Computed values

Calculations on a free-standing (100) slab of tetragonal (P42/nmc) HfO$_2$ with 8 cation layers (both surfaces with 1 × (2 F in place of one O) per 37 Å² cell each, indexed to a 3.6 Å × 3.6 Å × 5.2 Å cell) with r2SCAN on r2SCAN+rVV10 geometries (remark: not checked against measurements; it may have no barrier to the lower form; only metastable) yield a surface energy (mean of both faces, relative to the crystal and free HF and H2O at 0 K) of 0.33 J/m2 and a magnitude of the difference between its faces' vacuum levels of 0.00 eV.
Calculations on a Pbcn GeO$_2$ (001) slab model (α-PbO$_2$ prototype, 6 cation layers, no substrate) (4.3 × 5.3 × 4.8 Å cell setting, 2×1 lateral supercell, uptake of 2 H$_2$O per 46 Å² of each surface) with one-shot HSE06 on r2SCAN+rVV10 orbitals and geometries (remark: the same calculation in r2SCAN+rVV10 missed its lab check) yield a surface energy (mean of both faces, relative to the crystal and free H2O at 0 K) of 0.45 J/m2 and an energy change from the bare film (per H2O taken up, negative if favorable) of -1.085 eV.
With one-shot HSE06 on r2SCAN+rVV10 orbitals and geometries, we obtain for a freestanding Hf$_{0.5}$Zr$_{0.5}$O$_2$ membrane with (101) faces and 12 cation layers, derived from the centrosymmetric Pbcn polymorph (Miller indices referred to a 4.9 × 5.7 × 5.2 Å cell, alternating Hf and Zr planes, clean surface) (remark: not checked against measurements; it may have no barrier to the lower form; only metastable) a surface energy (mean of both faces) of 1.53 J/m2 and an energy relative to the bulk monoclinic (P21/c) phase of 408.1 meV per cation.